DFT results

DFT (r2SCAN) run on Hf0.5Zr0.5O2 in the monoclinic P21/c phase, Y substituting on 3.12% of cation sites and H on 1.56% of anion sites, stress-free, one quasi-random Zr16Hf15YO63H cell (remark: not checked against measurements) finished: pseudocubic lattice parameter, shortest axis = 5.145 angstrom, middle pseudocubic lattice parameter = 5.204 angstrom, max(apc, bpc, cpc) = 5.323 angstrom
DFT-LDA run on tetragonal (P42/nmc) ZrO2 with Sc on 6.25% of the cation sites and compensating vacancies on 1.56% of the O sites, clamped to the polar phase's (001) plane at +1% biaxial strain, in its own lowest orientation, one quasi-random Zr30Sc2O63 cell (remark: not checked against measurements) finished: pseudocubic lattice parameter, shortest axis = 4.993 angstrom, middle pseudocubic lattice parameter = 5.065 angstrom, max(apc, bpc, cpc) = 5.253 angstrom
r2SCAN+rVV10 run on co-substituted orthorhombic HfO2 (space group Pbcn, No. 60) with cation-site occupancies of 3.12% La and 3.12% Sc and 1.56% of the O sublattice unoccupied to balance the charge, stress-free, one quasi-random Hf30LaScO63 cell (remark: not checked against measurements) finished: pseudocubic lattice parameter, shortest axis = 4.946 angstrom, middle pseudocubic lattice parameter = 5.197 angstrom, max(apc, bpc, cpc) = 5.648 angstrom
r2SCAN+rVV10 run on barium-doped ZrO2 in the polar Pca2_1 phase, Ba on 3.12% of cation sites with compensating V_O on 1.56% of O sites, clamped to the polar phase's (001) plane at +3% biaxial strain, in its own lowest orientation, one quasi-random Zr31BaO63 cell (remark: not checked against measurements) finished: pseudocubic lattice parameter, shortest axis = 4.980 angstrom, middle pseudocubic lattice parameter = 5.214 angstrom, max(apc, bpc, cpc) = 5.450 angstrom
DFT-LDA run on tetragonal (P42/nmc) Hf0.5Zr0.5O2 with Sn on 18.8% of the cation sites, stress-free, one quasi-random Hf13Zr13Sn6O64 cell (remark: not checked against measurements) finished: pseudocubic lattice parameter, shortest axis = 5.029 angstrom, middle pseudocubic lattice parameter = 5.029 angstrom, max(apc, bpc, cpc) = 5.162 angstrom
DFT (PBEsol) run on tetragonal P42/nmc ZrO2, stress-free finished: pseudocubic lattice parameter, shortest axis = 5.069 angstrom, middle pseudocubic lattice parameter = 5.069 angstrom, max(apc, bpc, cpc) = 5.178 angstrom
DFT (r2SCAN) run on non-polar orthorhombic (Pbcn) Hf0.5Zr0.5O2, clamped to the polar phase's (001) plane at -3% biaxial strain, in its own lowest orientation, one quasi-random Hf16Zr16O64 cell (remark: not checked against measurements) finished: pseudocubic lattice parameter, shortest axis = 4.899 angstrom, middle pseudocubic lattice parameter = 5.109 angstrom, max(apc, bpc, cpc) = 5.818 angstrom
DFT (PBEsol) run on tetragonal (P42/nmc) phase of Hf0.5Zr0.5O2 doped with Ca on 3.12% of cation sites, with 1.56% of the O sites vacant for charge compensation, clamped to the polar phase's (111) plane at 0% biaxial strain, in its own lowest orientation, one quasi-random Zr16Hf15CaO63 cell (remark: not checked against measurements) finished: pseudocubic lattice parameter, shortest axis = 5.064 angstrom, middle pseudocubic lattice parameter = 5.064 angstrom, max(apc, bpc, cpc) = 5.177 angstrom